crystal; symmetry; case; theory; remark; result
HfZrO4; P21; interstitial Cu, an ordered alloy; DD-RSH-CAM; this charge state isn't settled; "distance from the Cu atom to its nearest neighbour, O (charge -2) 2.07 Å; distance from the Cu atom to its nearest neighbour, O (charge -3) 2.07 Å"
the gas-phase dissociative ionization e⁻ + SnFBr → SnBr⁺ + F + 2 e⁻; -; -; PBE0-D3(BJ)//ωB97X-D3(BJ); not checked against measurements; thermochemical threshold energy at 0 K 12.02 eV
Si; Fd-3m; substitutional As on the Si site at the 90° Shockley partial dislocation, Burgers vector 1/6⟨112⟩, line along ⟨110⟩, glide plane (111), core structure: glide set, with the double-period reconstruction, one defect per 15.4 Å of line; HSE06 on r²SCAN geometries; not checked against measurements; "most stable charge state (at the core, Fermi level at mid-gap) 1 e; most stable charge state (in the bulk, Fermi level at mid-gap) 1 e"
reaction cyclo[CH2CH2CHCHCH]* → CpH* + H* on Si-terminated tetragonal MoSi2(112); -; -; harmonic transition-state theory on optB88-vdW//rev-vdW-DF2; the same calculation in rev-vdW-DF2 missed its lab check on barriers; log10 of the backward rate constant in s⁻¹ (300 °C, per site at unit coverages) 3.2
OH-terminated α-cristobalite SiO2(101) bearing 4.9 single Si–OH groups per square nanometer; -; "Ga atom (in C2H6GaO3; bonded to 2 C, and to 2 O of the surface) of the adsorbed product of the step O-GaMe2* + O3 → O-GaMe(CH2-OOOH)* (earlier: GaMe3 binds at O-H and loses Me as CH4), coverage = 0.61/nm2"; HSE06 ΔSCF on r²SCAN+rVV10 geometries; "its lab check passed, but had no case like this; its calibration, in a metal, may not carry over; the product may have lower forms"; core-level Ga 2p3/2 binding energy (from the vacuum level of the adsorbate-free surface, calibrated to one measured line) 1123.39 eV
amorphous In-Ga-Zn-O (In:Ga:Zn = 2:1:1); -; Zn atom (bonded to 4 O at 1.86 to 2.00 Å), melt-quench model no. 4, without defects; r²SCAN with semicore states; "such values missed their lab check; a learned potential made the glass"; quadrupole coupling C_Q of ⁶⁷Zn -23.4 MHz
gas-phase reaction ZrCp(NMe2)3 + HF → ZrCpF(NMe2)2 + HNMe2; -; -; transition-state theory on ωB97M(2)//PBE0-D3(BJ); "not checked against measurements; the reactants first form a complex; the barrier from the reactants' complex may be much higher"; "log10 of the rate per molecule in s⁻¹ under 100 Pa of the co-reactant (300 °C) 6.4; log10 of the rate per molecule in s⁻¹ under 100 Pa of the co-reactant (400 °C) 5.7"
Ta2Si; I4/mcm; r2SCAN-relaxed structure; r²SCAN + Boltzmann transport with a constant mean free path; not checked against measurements; "transverse orbital magnetoresistance Δρ/ρ (averaged over three axes, with field times mean free path at 100 T nm) 2.5 %; transverse orbital magnetoresistance Δρ/ρ (averaged over three axes, with field times mean free path at 1000 T nm) 62 %; longitudinal orbital magnetoresistance Δρ/ρ (averaged over three axes, with field times mean free path at 100 T nm) 1.4 %; longitudinal orbital magnetoresistance Δρ/ρ (averaged over three axes, with field times mean free path at 1000 T nm) 25 %"
pristine bixbyite In2O3(111) surface; -; reaction InCl3* + DME(g) → InCl3(DME)* (DME = 1,2-dimethoxyethane) at a top In atom (originally bonded to 5 O), cell area 1.78 nm²; rev-vdW-DF2//r²SCAN+rVV10; "not checked against measurements; a state may be metastable; the last uptake includes an O atom's return to its site"; reaction energy of the ligand's uptake -1.08 eV
hydroxylated m-ZrO2(-111) slab carrying 4.5 bridging OH per nm²; -; "reaction O-H* + Ru(EtCp)2 → O-Ru(EtCp)* + EtCpH (Ru(EtCp)2 = bis(ethylcyclopentadienyl)ruthenium) at a full inhibitor layer of aniline (bound by aniline + OH* → C6H6N* + H2O; 2.3 per nm²), less one molecule per cell,, supercell area of 1.33 nm²"; optB88-vdW//r²SCAN+rVV10; "not checked against measurements; an unconfirmed saddle"; "transition-state energy (relative to the separated reactants) 0.82 eV; activation barrier (from the adsorbed state) 2.29 eV; shift of the transition-state energy by the inhibitor (inhibited less uninhibited surface, each at its best site) 0.29 eV"
the gas-phase silylation MoO2(acac)2 + Si2H6 → MoO2(SiH3)(acac) + SiH3OC(CH3)(CHC(CH3)(O)); -; acac: acetylacetonate; ωB97M-V//ωB97X-D3(BJ); "not checked against measurements; a species has a lower, rearranged form"; "reaction enthalpy at 298 K 49.5 kJ/mol; Gibbs energy of reaction at 100 °C and 1 bar 35.0 kJ/mol; Gibbs energy of reaction at 200 °C and 1 bar 31.2 kJ/mol; Gibbs energy of reaction at 300 °C and 1 bar 27.4 kJ/mol; Gibbs energy of reaction at 400 °C and 1 bar 23.7 kJ/mol"
*Mo(NH3)Cl → *Mo(HCl)(NH2) on β-Mo2N(001) (Mo/N termination); -; -; harmonic transition-state theory on RPBE//rev-vdW-DF2; only an estimate, as no saddle converged; "log10 of the forward rate constant in s⁻¹ (200 °C) -6.1; log10 of the forward rate constant in s⁻¹ (300 °C) -2.7; log10 of the forward rate constant in s⁻¹ (400 °C) -0.2; log10 of the backward rate constant in s⁻¹ (300 °C) 10.7"
CHCCHC* → CCHCC* + H* on Al/Ir-terminated IrAl(110); -; -; RPBE//rev-vdW-DF2; not checked against measurements; reaction energy (each species adsorbed separately) 0.38 eV
gas-phase DEA reaction MoOI2 + e⁻ → MoOI + I⁻; -; -; B2GP-PLYP-D3(BJ)//ωB97X-D3(BJ); not checked against measurements; thermochemical threshold energy at 0 K 0.39 eV
amorphous In-Ga-Zn oxide (In:Ga:Zn = 1:1:4); -; "Ga atom (bonded to 5 O; to 4 O without the defect; 4.00 Å from the defect) at an O vacancy (charge +2; the missing O was bonded to 1 In and 3 Zn; nearest metals In at 1.6 Å, Zn at 2.5 Å, Zn at 2.5 Å, Zn at 2.7 Å and Ga at 3.0 Å)"; DFT (r2SCAN); "not checked against measurements; a learned potential made the glass; without the cell's charged background, about 0.2 eV higher per unit of positive charge; with the core hole its sign may differ"; "initial-state Ga 1s binding-energy shift (relative to its element's mean in the defect-free film) 0.86 eV; initial-state Ga 1s binding-energy shift (relative to the same atom without the defect) 0.69 eV"
reaction SiIN(CH3)2* → N(CH3)2* + SiI* on Si/Ti-terminated C54-TiSi2(131) (axes a < b < c); -; -; r²SCAN+rVV10//rev-vdW-DF2; "the same calculation in rev-vdW-DF2 missed its lab check; a bond is so stretched that an adsorbate may be little more than its pieces; the barrier may be far too high, as the path may not begin at the reactant's lowest pose"; activation barrier from the adsorbed reactant 2.10 eV
isolated neutral Li–Nb atom pair; -; lowest-lying electronic state obtained; scalar-relativistic r²SCAN; -; "highest occupied orbital energy (0.35 Å apart) -4.22 eV; highest occupied orbital energy (0.4 Å apart) -3.89 eV; highest occupied orbital energy (0.45 Å apart) -3.52 eV; highest occupied orbital energy (0.5 Å apart) -3.23 eV; highest occupied orbital energy (0.6 Å apart) -4.79 eV; highest occupied orbital energy (0.7 Å apart) -4.93 eV"
CH2CCH* → CH2C* + CH* on Cu(111); -; -; rev-vdW-DF2; -; "C-C distance in the transition state (breaking bond) 2.20 Å; magnitude of the transition state's imaginary frequency (rigid slab) 215 cm-1; net Bader charge on the adsorbate in the transition state -0.89 e; zero-point correction to the forward barrier -0.04 eV"
the reactant complex of the gas-phase protolysis WH2Cp2 + HCl → WH2CpCl + CpH; -; singlet; ωB97X-D3(BJ); -; "H-C distance (bond that the reaction forms) 2.74 Å; H-C Mayer bond order (bond that the reaction forms) 0.00"
the gas-phase dissociative ionization e⁻ + CH2SiMe3 → CH3Si(CH)(CH3)2⁺ (rearranged) + H + 2 e⁻; -; parent molecule: trimethylsilylmethyl radical; PBE0-D3(BJ)//ωB97X-D3(BJ); not checked against measurements; thermochemical threshold energy at 0 K 9.96 eV
a-InGaZnO4 model prepared by cooling at 270 K/ps; -; "In atom (neighbours O at 2.06, 2.07, 2.28, 2.29 and 2.40 Å; nearest metal Ga at 3.21 Å; 1.85 Å from the defect) at an O vacancy (charge +2; the missing O was bonded to 1 In, 1 Ga and 1 Zn; nearest metals In at 1.9 Å, Zn at 2.0 Å, Ga at 2.5 Å, Ga at 3.1 Å and Ga at 3.3 Å)"; LAK ΔSCF on r²SCAN geometries; "not checked against measurements; a learned potential made the glass; without the cell's charged background, about 0.2 eV higher per unit of positive charge"; core-level In 3d binding-energy shift (relative to its element's mean in the defect-free film) 0.36 eV
clean Mo(110); -; "surface Mo atom (bonded to 10 Mo, and to O of the adsorbate; 0.1 Å above the adsorbate-free surface's top heavy atom) beside intact adsorbed SiMe3(OEt), coverage = 0.89/nm2"; PBEsol ΔSCF on r²SCAN+rVV10 geometries; its lab check passed, but had no case like this; "core-level Mo 3d5/2 binding energy (from the Fermi level, calibrated to one measured line) 227.84 eV; core-level Mo 3d5/2 binding-energy shift (relative to the substrate's own line) -0.05 eV"
C6H6(a) + O(a) → cyclo[CCHCHCHCHCH](a) + OH(a) step on the Rh(211) slab; -; -; harmonic transition-state theory on rev-vdW-DF2; this method missed its lab check on barriers; "log10 of the forward rate constant in s⁻¹ (200 °C, per site at unit coverages) 0.9; log10 of the forward rate constant in s⁻¹ (300 °C, per site at unit coverages) 3.1; log10 of the forward rate constant in s⁻¹ (400 °C, per site at unit coverages) 4.6; log10 of the backward rate constant in s⁻¹ (300 °C, per site at unit coverages) 3.3"
β-Si3N4(0001) with 6.0 NH2 and 6.0 NH per nm²; -; "etch step (*N)2(*NH)SiF + HF(g) + H2O(g) → (*N)2SiF2···*NH2 + H2O(g) (HF adding across the Si-N back bond (to *NH), with H2O as the proton's relay; biaxially strained by +4%), 1.62 nm² cell"; HSE06-D3(BJ)//r²SCAN+rVV10 with a CCSD(T) cluster correction; not checked against measurements; "co-adsorption energy of both molecules before reaction (negative if bound) -1.08 eV; reaction energy (from the separated reactants to the separated products) 0.13 eV; reaction energy (from the separated reactants to the adsorbed products, before desorption) -0.42 eV; desorption energy of the gaseous product 0.55 eV"